{"formula": "tetragonal Cu8Al", "sg": "I4/mmm, No. 139", "xc": "DFT (PBEsol)", "lowest optical-branch frequency at the BZ center (negative for an imaginary mode) [cm-1]": 145.2}
{"formula": "tetragonal Hf3TiRh2", "sg": "P4/mmm, No. 123", "xc": "DFT (PBEsol)", "lowest optical-branch frequency at the BZ center (negative for an imaginary mode) [cm-1]": 66.54}
{"formula": "tetragonal WRu4Al3", "sg": "I4/mmm, No. 139", "case": "-2.25% uniaxial deformation along [100], cell otherwise fixed", "xc": "DFT (PBEsol)", "lowest optical-branch frequency at the BZ center (negative for an imaginary mode) [cm-1]": 135.3}
{"formula": "rhombohedral MgCd3S2Se2", "sg": "R-3m, No. 166", "xc": "PET-OMAD-S (machine-learned potential)", "lowest optical-branch frequency at the BZ center (negative for an imaginary mode) [cm-1]": 52.31}
{"formula": "Al2SeSBr2", "sg": "P-1", "xc": "DFT (LDA)", "remark": "doubtful: it relaxed to a cell whose proportions differ from the given one's by over 8%", "lowest optical-branch frequency at the BZ center (negative for an imaginary mode) [cm-1]": 40.70}
{"formula": "monoclinic HfO2", "sg": "P21/c", "case": "-2% biaxial strain in the (010) plane", "lab value": "unstrained HfO2 (monoclinic, P21/c): thermal conductivity = 1.14 W/(m K)", "xc": "DFT (r2SCAN)", "lowest optical-branch frequency at the BZ center (negative for an imaginary mode) [cm-1]": 137.2, "lattice thermal conductivity (κxx + κyy + κzz)/3 at 300 K [W/m·K]": 15.85, "isotropic average of the lattice thermal conductivity tensor at 300 K in the absence of isotopic disorder [W/m·K]": 15.92}
{"formula": "rhombohedral Mg2Zn2S3Te", "sg": "R3m, No. 160", "xc": "SevenNet-l3i5 (machine-learned potential)", "lowest optical-branch frequency at the BZ center (negative for an imaginary mode) [cm-1]": 30.75}
{"formula": "Mg2CdZn2S5", "sg": "I-4m2", "case": "+3% biaxial strain in the (001) plane", "xc": "DFT (PBEsol)", "lowest optical-branch frequency at the BZ center (negative for an imaginary mode) [cm-1]": 49.44, "mean high-frequency relative permittivity": 5.295, "zero-frequency electronic refractive index (directional average)": 2.301, "Δn (ne − no)": -0.061}